Simulation summary

Within r2SCAN+rVV10, one indium atom on free-standing monolayer 1H-MoS2 with a vacancy of one molybdenum and three of its sulfur neighbours (cut from the upper face) (deposited from above, final relaxed position) is found to have a d_min(In–S) of 3.12 Å.